DFT results

ωB97M-V//ωB97X-D3(BJ) gives the gas-phase dissociation SiH3(hfac) → SiH3 + hfac (hfac: hexafluoroacetylacetonato) (remark: not checked against measurements) a bond dissociation energy at 0 K of 4.18 eV.

PBE0-D3(BJ)//ωB97X-D3(BJ) gives the dissociation of SiHFCl into SiHCl and F in the gas phase (remark: not checked against measurements) a bond dissociation energy at 0 K of 5.14 eV.

B2GP-PLYP-D3(BJ)//ωB97X-D3(BJ) predicts that the gas-phase dissociation Si(iPr)Cl2 → SiCl2 + iPr (remark: not checked against measurements) has a bond dissociation energy at 0 K of 1.79 eV.

r2SCAN-D4//ωB97X-D3(BJ) gives the gas-phase dissociation AuMe(CO) → Au(CO) + CH3 (remark: not checked against measurements) a bond dissociation energy at 0 K of 3.30 eV.

B2GP-PLYP-D3(BJ)//ωB97X-D3(BJ) predicts that the dissociation of RuBr2(CO)2 into RuBr(CO)2 and Br in the gas phase (remark: not checked against measurements) has a bond dissociation energy at 0 K of 2.50 eV.

B2GP-PLYP-D3(BJ)//ωB97X-D3(BJ) predicts that the gas-phase dissociation SiH2(nPr) → SiH(nPr) + H (remark: not checked against measurements) has a bond dissociation energy at 0 K of 2.86 eV.

PBE0-D3(BJ)//ωB97X-D3(BJ) gives the gas-phase dissociation MeSO3H → CH2SO2OH + H (parent molecule: methanesulfonic acid) (remark: not checked against measurements) a bond dissociation energy at 0 K of 4.30 eV.

B2GP-PLYP-D3(BJ)//ωB97X-D3(BJ) predicts that the gas-phase dissociation RhHF2 → RhHF + F (remark: not checked against measurements) has a bond dissociation energy at 0 K of 3.86 eV.

B2GP-PLYP-D3(BJ)//ωB97X-D3(BJ) predicts that the removal of CO from gaseous FeBr2(CO)2 to leave FeBr2(CO) (remark: not checked against measurements) has a bond dissociation energy at 0 K of 0.56 eV.

r2SCAN-D4//ωB97X-D3(BJ) gives the gas-phase dissociation CF3CF=CHF → CHFCFCF2 + F (parent molecule: (Z)-1,2,3,3,3-pentafluoropropene) (remark: not checked against measurements) a bond dissociation energy at 0 K of 4.81 eV.

r2SCAN-D4//ωB97X-D3(BJ) gives the gas-phase dissociation MoEtCl4 → MoCl4 + C2H5 (remark: not checked against measurements) a bond dissociation energy at 0 K of 0.88 eV.

CCSD(T)//ωB97X-D3(BJ) predicts that the gas-phase dissociation AlMe2(CF3) → AlMe2 + CF3 (remark: not checked against measurements) has a bond dissociation energy at 0 K of 3.60 eV.

ωB97M-V//ωB97X-D3(BJ) predicts that the gas-phase dissociation Mo(allyl)(CO) → Mo(allyl) + CO (remark: not checked against measurements; a ground state's spin is unsure) has a bond dissociation energy at 0 K of 1.44 eV.

PBE0-D3(BJ)//ωB97X-D3(BJ) gives the dissociation of SnH3I into SnH2I and H in the gas phase (remark: not checked against measurements) a bond dissociation energy at 0 K of 2.96 eV.

ωB97M-V//ωB97X-D3(BJ) gives the gas-phase dissociation GaCl3(OMe2) → GaCl2(OMe2) + Cl (remark: not checked against measurements) a bond dissociation energy at 0 K of 4.43 eV.

PBE0-D3(BJ)//ωB97X-D3(BJ) gives the gas-phase dissociation RhCp(thf) → RhCp + THF (thf: tetrahydrofuran) (remark: not checked against measurements) a bond dissociation energy at 0 K of 0.73 eV.

CCSD(T)//ωB97X-D3(BJ) predicts that the dissociation of CaCl2 into CaCl and Cl in the gas phase (remark: not checked against measurements) has a bond dissociation energy at 0 K of 4.97 eV.

ωB97M-V//ωB97X-D3(BJ) gives the removal of NCO from gaseous Ga(NCO)2 to leave Ga(NCO) (remark: not checked against measurements) a bond dissociation energy at 0 K of 1.94 eV.

r2SCAN-D4//ωB97X-D3(BJ) gives the dissociation of PbH4 into PbH3 and H in the gas phase (remark: not checked against measurements) a bond dissociation energy at 0 K of 2.73 eV.

PBE0-D3(BJ)//ωB97X-D3(BJ) gives the dissociation of ClO2 into ClO and O in the gas phase (remark: not checked against measurements) a bond dissociation energy at 0 K of 2.57 eV.

B2GP-PLYP-D3(BJ)//ωB97X-D3(BJ) gives the gas-phase dissociation GaH(NMe2) → Ga(NMe2) + H (remark: not checked against measurements) a bond dissociation energy at 0 K of 1.25 eV.

B2GP-PLYP-D3(BJ)//ωB97X-D3(BJ) gives the gas-phase dissociation SiPhCl2 → SiCl2 + Ph (remark: not checked against measurements) a bond dissociation energy at 0 K of 2.58 eV.

B2GP-PLYP-D3(BJ)//ωB97X-D3(BJ) predicts that the gas-phase dissociation HfCl3(OEt) → HfCl2(OEt) + Cl (remark: not checked against measurements) has a bond dissociation energy at 0 K of 5.33 eV.

ωB97M-V//ωB97X-D3(BJ) gives the gas-phase dissociation BMe(PH3) → BMe + PH3 (remark: not checked against measurements; a ground state's spin is unsure) a bond dissociation energy at 0 K of 0.00 eV.